| crystal | case | functional | remark | Voronoi spin population of the atom [electrons] |
|---|---|---|---|---|
| Si | Ge in an interstitial position (Ge_i), charge +1, spin 1/2, about C3v symmetry, nucleus: Si with 4 Si at 2.36 Å, 6.75 Å from the atom with the most spin | PBEsol on HSE06 geometries | this charge is never the stable one; probably depends on the cell's size | 0.005 |